Calculated properties

## aqueous cleavage of the Si-O bond of Si-OH at a corner of the cage Si4O6, whose other corners bear H (a cluster model of SiO2) by HF, 3 additional explicit water molecules, 1 M etchant, associative mechanism
r²SCAN-D4/SMD//B3LYP-D4 results
remark: this method missed its lab check
free energy of the third transition state (Si-O bond breaking) with respect to the isolated reactants at 25 °C: 38.4 kJ mol⁻¹

## cleavage of the Si–O bond in the Ti silicate model cluster SiF3-OTi(OH)3 by aqueous OH⁻, 3 additional explicit water molecules, 1 M etchant, associative mechanism
ωB97M-V/C-PCM//B3LYP-D4 results
remark: this method missed its lab check; in ωB97M-V/SMD it lies below a neighboring minimum, so is no barrier from that side; includes the metal's uptake of water; the metal may hold too few waters; forms with a further bridge, which can be much lower, were left out
ΔG(separated reactants → H-transfer TS3) at 25 °C: -52.9 kJ mol⁻¹